Simulation summary

Within GGA-PBE, an In-for-Zn substitution (site 1 of 3) in trigonal Zn3MgO4 [P3m1, No. 156] (x_In = 8.33%) is found to have a lattice constant a of 3.318 Å, a lattice constant c of 10.63 Å, a mean distance from the doped site to its 4 nearest neighbours of 2.117 Å and a change in volume per atom of 2.630 %.
A N-for-O substitution (site 2 of 4) in orthorhombic Sn5CdO6 [Pmm2, No. 25] (x_N = 8.33%) was studied in PBE+D3(BJ), where its density of states within about 0.4 eV of the Fermi level equals 0.115 states/eV per atom.